{"formula": "Ga14Se7Bi2Te12", "sg": "P1", "case": "close pair", "xc": "HSE06", "theoretical widest gap near the Fermi level [eV]": 0.565, "theoretical gap between filled and empty levels [eV]": 0.358}
{"formula": "RuPtNi2Al4", "sg": "P4mm", "xc": "PBEsol", "remark": "without LO-TO splitting", "top optical phonon [cm⁻¹]": 408}
{"formula": "Zn2CrAl3O8", "sg": "R-3m", "xc": "LDA+U", "theoretical widest gap near the Fermi level [eV]": 3.354, "theoretical gap between filled and empty levels [eV]": 3.354}
{"formula": "Cu4Li3", "sg": "C2/m", "xc": "r²SCAN+D3(BJ)", "density of states within about 0.4 eV of the Fermi level [states/eV per atom]": 0.283}